First-principles data

Task: estimate the r²SCAN ΔSCF on r²SCAN+rVV10 geometries result for a surface W atom (bonded to 10 W, and to C of the adsorbate; 0.1 Å above the adsorbate-free surface's top heavy atom) beside intact adsorbed 1,3-dimethylimidazol-2-ylidene on clean W(110) (at a coverage of 0.88/nm²) (remark: its lab check passed, but had no case like this).
Answer: W 4f7/2 core-level binding energy relative to EF (calibrated against one experimental peak) 31.18 eV, W 4f7/2 chemical shift referenced to the substrate's own W 4f7/2 line -0.21 eV, W 4f7/2 initial-state shift vs. the substrate line -0.13 eV and core-hole screening contribution to the W 4f7/2 BE shift relative to the substrate signal -0.08 eV